reaction Ru(dmpd)2* → Ru(dmpd)* + dmpd* on Ru(0001) precovered with 5.0 O per nm², 1.59 nm² cell, dmpd: 2,4-dimethylpentadienyl by r2SCAN+rVV10//rev-vdW-DF2 (remark: the same calculation in rev-vdW-DF2 missed its lab check on clean surfaces' barriers; the clean surface's value is doubtful; the clean surface was searched harder than the layer; DFT didn't follow the whole path; it binds differently on the clean surface) -> ΔΔE_TS (covered − clean, each vs. gas phase) 0.49 eV